DFT results

* In2SnS in I-42d, holes: r²SCAN with spin–orbit coupling (remark: The undoped crystal's own electrons and holes change the coefficient by 10 μV/K or more up to 10¹⁹ per cm³ at 300 K, up to 10²⁰ at 600 K and up to 10²⁰ at 900 K, and the second set's often at heavier doping and lower temperature too. Those values, of which some even have their sign reversed, hang on the gap, and on giving electrons and holes the same relaxation time. r2SCAN can close a real gap. HSE06 gives these bands a gap of 0.25 eV) Seebeck coefficient at 900 K (doping 1e+18 per cm³) -66 μV/K, Seebeck coefficient at 900 K (doping 1e+19 per cm³) -45 μV/K, Seebeck coefficient at 900 K (doping 1e+20 per cm³) 168 μV/K, Seebeck coefficient at 900 K (doping 1e+21 per cm³) 170 μV/K
* InTiF5 in Immm, #71, n-type carriers: r²SCAN+U with spin–orbit coupling (remark: The electrons are so heavy that they may hop rather than move in bands, which the calculation assumes) Seebeck coefficient at 900 K (doping 1e+18 per cm³) -845 μV/K, Seebeck coefficient at 900 K (doping 1e+19 per cm³) -650 μV/K, Seebeck coefficient at 900 K (doping 1e+20 per cm³) -452 μV/K, Seebeck coefficient at 900 K (doping 1e+21 per cm³) -253 μV/K